First-principles data

When [11̄00] symmetric tilt grain boundary with (224̄3) boundary plane in hcp Ru is calculated with r2SCAN (remark: not checked against measurements; the work of separation may be too high; may not be converged), the separation energy is 4.90 J m-2.

When the (112)[11̄0] STGB in rutile SnO₂ is calculated with HSE06 (remark: not checked against measurements), the separation energy is 2.81 J m-2.

When the boundary of a (101̄5) twin in WC (structure type WC) is calculated with RPBE (remark: not checked against measurements; a lower structure may exist), the separation energy is 5.43 J m-2.

When the Σ25 (430)[001] symmetric tilt grain boundary in fcc Au is calculated with RPBE (remark: not checked against measurements; may depend on the cell's size), the separation energy is 1.09 J m-2.

When the Σ3 (22-1)/(001)[1-10] asymmetric tilt grain boundary in fluorite NiSi2 is calculated with PBEsol (remark: not checked against measurements), the separation energy is 2.67 J m-2.

We ran PBEsol on the Σ43 (761)[-111] symmetric tilt grain boundary in bcc W (remark: not checked against measurements) and found that its separation energy is 5.37 J m-2.

When the Σ13 (510)[001] symmetric tilt grain boundary in rock-salt MgO is calculated with r2SCAN (remark: not checked against measurements), the separation energy is 1.10 J m-2.

We ran PBEsol on the (201) TB in C54 TiSi₂ (with a the shortest axis and c the longest) (remark: not checked against measurements) and found that its separation energy is 3.07 J m-2.

We ran r2SCAN on the Σ51 (772)[1-10] symmetric tilt grain boundary in bcc Mo (remark: not checked against measurements) and found that its separation energy is 4.40 J m-2.

We ran RPBE on the Σ = 3 asymmetrical [11̄0] tilt boundary (221̄)/(001) in b.c.c. tantalum (remark: not checked against measurements) and found that its separation energy is 3.98 J m-2.

When Si at 7.9 atoms per nm² sandwiched by CsCl-type RuAl(110) on either side (listed from the bottom up, close-packed rows parallel) is calculated with RPBE (remark: the same calculation in r2SCAN missed its lab check; an idealized interface; the parted faces rebuild), the minimum work of separation is 3.49 J m-2.

We ran r2SCAN on the Σ51 [11̄0](551) symmetrical tilt grain boundary in face-centered cubic iridium (remark: not checked against measurements; the cut leaves faces that lie above the crystal's plain ones) and found that its separation energy is 5.26 J m-2.

We ran RPBE on the Σ33 (714)[112̄] symmetric tilt grain boundary in CsCl-type NiAl (remark: not checked against measurements) and found that its separation energy is 2.47 J m-2.

We ran PBEsol on the (11-22)[1-100] symmetric tilt grain boundary in AlB2-type TiB2 (remark: not checked against measurements) and found that its separation energy is 5.09 J m-2.

When the symmetric Σ17 (410) tilt boundary about [001] in rock-salt-structured HfN is calculated with r2SCAN (remark: not checked against measurements), the separation energy is 1.97 J m-2.

When the Σ83 (735)[11-2] symmetric tilt grain boundary in fluorite CoSi2 is calculated with PBEsol (remark: not checked against measurements; may include another fault beside the boundary; a lower structure may exist; may depend on the cell's size), the separation energy is 3.06 J m-2.

We ran r2SCAN on the C54 TiSi2(001) / 7.7 F atoms per nm² / bcc Mo(110) junction (listed from the bottom up, matched at 4:11 surface cells, strained by up to 2%, each crystal's close-packed rows turned from the last one's by 13°, with a the shortest axis and c the longest) (remark: this method missed its lab check; an idealized interface; the parted faces rebuild; a lower structure may exist) and found that its minimum work of separation is 1.47 J m-2.

We ran RPBE on the Σ51 (1 1 10)[1-10] symmetric tilt grain boundary in bcc Nb (remark: not checked against measurements) and found that its separation energy is 3.64 J m-2.

We ran RPBE on the (20-23)[1-210] symmetric tilt grain boundary in hcp Re (remark: not checked against measurements) and found that its separation energy is 5.06 J m-2.

We ran RPBE on the (42-63) twin boundary in WC-type TaN (remark: not checked against measurements; a lower structure may exist) and found that its separation energy is 2.94 J m-2.

When the Σ75 (7-51)[11-2] symmetric tilt grain boundary in CsCl-type RhAl is calculated with RPBE (remark: not checked against measurements), the separation energy is 2.24 J m-2.

When the O-decorated interface (6.7 O/nm²) between two C40 NbSi₂(0001) crystals (listed from the bottom up, close-packed rows parallel) is calculated with PBEsol (remark: the same calculation in r2SCAN missed its lab check; an idealized interface; the parted faces rebuild), the minimum work of separation is 2.49 J m-2.

When the C11b WSi₂(110) homojunction with an interfacial oxygen coverage of 7.1 atoms/nm² (listed from the bottom up, close-packed rows parallel) is calculated with RPBE (remark: the same calculation in r2SCAN missed its lab check; an idealized interface; a lower structure may exist), the minimum work of separation is 1.55 J m-2.

When the Σ7 (321)[-111] symmetric tilt grain boundary in L12 Al3Sc is calculated with RPBE (remark: not checked against measurements), the separation energy is 1.74 J m-2.